Calculated properties

We ran r2SCAN meta-GGA on the chlorine–boron complex (Cl_C–B_C) in 4H-carborundum (4H polytype, charge -1, C1 symmetry, local vibrational mode: the only one, mainly a stretch of Si-B) (remark: may lie within the host's longitudinal optical band) and found that its Δω_harm (¹¹B→¹⁰B at defect B) is 32.3 1/cm and its ²⁸Si→³⁰Si isotope shift of the harmonic frequency for one Si atom 1.85 Å from the defect's B is -4.0 1/cm.
We ran r2SCAN meta-GGA on the hydrogen–beryllium complex (Hᵢ–Be_Ga) in CuAu-I ordered In₀.₅Ga₀.₅As in P-4m2 (In and Ga in alternate (001) planes (the real alloy is mostly random), charge 0, Cs symmetry, local vibrational mode: the highest of 6, mainly a stretch of As-H) (remark: the cell may be too small) and found that its harmonic frequency shift on replacing the defect's hydrogen with deuterium is -587.1 1/cm and its harmonic H/D frequency ratio with the defect's H replaced by D is 1.405.
We ran r2SCAN meta-GGA on the oxygen–hafnium complex (Oᵢ–Hf_Y) in C-type yttrium sesquioxide (charge -2, C1 symmetry, local vibrational mode: the 2nd highest of 3) (remark: its lab check passed, but had no case like this; may lie within the host's longitudinal optical band) and found that its harmonic wavenumber shift Δν on substituting ¹⁸O for ¹⁶O at the defect's oxygen site is -4.7 1/cm and its ν_harm(¹⁸O) − ν_harm(¹⁶O) for substitution of one oxygen atom 2.50 Å from the O of the defect is -7.8 1/cm.
We ran r2SCAN meta-GGA on the silicon–lithium complex (Si_Ga–Li_Ga) in β-gallium sesquioxide (charge -1, at a 4-fold site of Ga and a 6-fold site of Ga, C1 symmetry, local vibrational mode: the 4th highest of 4, mostly of atoms other than the defect's Si) (remark: its lab check passed, but had no case like this; may lie within the host's longitudinal optical band) and found that its change in harmonic wavenumber when the defect's silicon-28 atom is replaced by silicon-30 is -2.6 1/cm.
When the gallium–boron complex (Ga_Al–B_Al) in wurtzite aluminium nitride (charge 0, Cs symmetry, local vibrational mode: the only one, mainly a stretch of N-B, in a phonon gap) is calculated with r2SCAN meta-GGA (remark: its lab check passed, but had no case like this), the Δω_harm (¹¹B→¹⁰B at defect B) is 5.2 1/cm.
When S on N's site next to Zn on Ga's site in wurtzite GaN in P63mc (charge 0, Cs symmetry, local vibrational mode: the 3rd highest of 3, in a phonon gap) is calculated with r2SCAN meta-GGA (remark: its lab check passed, but had no case like this), the harmonic frequency shift Δω for ³⁴S relative to ³²S at the defect's sulfur site is -8.2 1/cm.
We ran r2SCAN meta-GGA on the hydrogen–magnesium complex (Hᵢ–Mg_B) in boron nitride in F-43m (charge -2, Cs symmetry, local vibrational mode: the 2nd highest of 3, a bend or wag of H across its bond to B) and found that its harmonic frequency shift on replacing the defect's hydrogen with deuterium is -590.6 1/cm and its harmonic H/D frequency ratio with the defect's H replaced by D is 1.380.
We ran r2SCAN meta-GGA on the vacancy–boron complex (V_Mg–B_Mg) in B1 magnesium monoxide (charge -1, Cs symmetry, local vibrational mode: the 4th highest of 4) (remark: its lab check passed, but had no case like this; may lie within the host's longitudinal optical band) and found that its Δω_harm (¹¹B→¹⁰B at defect B) is 19.6 1/cm.
When the hydrogen–tantalum complex (Hᵢ–Ta_Hf) in hafnium(IV) oxide in Pca2₁ (charge -1, C1 symmetry, local vibrational mode: the highest of 3, mainly a stretch of Ta-H) is calculated with r2SCAN meta-GGA, the harmonic frequency shift on replacing the defect's hydrogen with deuterium is -487.5 1/cm and the harmonic H/D frequency ratio with the defect's H replaced by D is 1.404.
We ran r2SCAN meta-GGA on the oxygen–silicon complex (Oᵢ–Si_La) in A-type lanthanum sesquioxide (charge -1, at a 4-fold site of O, C1 but nearly Cs symmetry, local vibrational mode: the 3rd highest of 5) (remark: its lab check passed, but had no case like this; the structure may be metastable in r2SCAN) and found that its change in harmonic wavenumber when the defect's silicon-28 atom is replaced by silicon-30 is -11.3 1/cm.
We ran r2SCAN meta-GGA on the oxygen–carbon complex (Oᵢ–C_Ge) in diamond-cubic germanium (at the measured lattice, charge 0, Cs symmetry, local vibrational mode: the 4th highest of 5) and found that its harmonic isotope shift ν(¹³C) − ν(¹²C) for substitution of the defect C atom is -18.0 1/cm.
When the nitrogen–indium complex (N_O–In_Sn) in rutile tin(IV) oxide (charge +3, C1 symmetry, local vibrational mode: the 2nd highest of 2 found about its light atoms, an asymmetric O-N-O stretch) is calculated with r2SCAN meta-GGA (remark: its lab check passed, but had no case like this), the isotopic shift in harmonic frequency on replacing the defect's ¹⁴N with ¹⁵N is -15.7 1/cm and the harmonic isotopic shift on replacing ¹⁶O with ¹⁸O at a site 1.38 Å from the defect's N is -10.0 1/cm.
When the molybdenum–chlorine complex (Mo_W–Cl_Se) in 2H-tungsten(IV) selenide (2H polytype, at the measured lattice, charge +1, Cs symmetry, local vibrational mode: the only one) is calculated with r2SCAN meta-GGA, the harmonic wave-number shift on replacing ³⁵Cl by ³⁷Cl at the defect's Cl is -1.5 1/cm.